DFT results

Formula & System & Functional & Remark & Si 2p core-level shift relative to the mean binding energy inside defect-free 4H-SiC [eV] & Initial-state component of the Si 2p binding-energy shift, referenced to the average peak position inside pristine 4H-SiC [eV] & Core-hole relaxation contribution to the Si 2p chemical shift vs. the defect-free 4H-SiC interior average [eV] \\
\hline
SiO$_{2}$ film on (11-20)-oriented 4H-SiC & added Si atom (bonded to 4 Si at 2.15 to 2.16 Å; 6.8 Å into the 4H-SiC from the interface) at Si on C's site (charge 0; 6.8 Å into the 4H-SiC from the interface) in a stack & PBEsol ΔSCF on HSE06 geometries & atoms' shifts narrowly missed their lab check; one small model of the interface; the frozen core made Si's shifts 12% too large in test molecules & -2.83 & -2.50 & -0.33 \\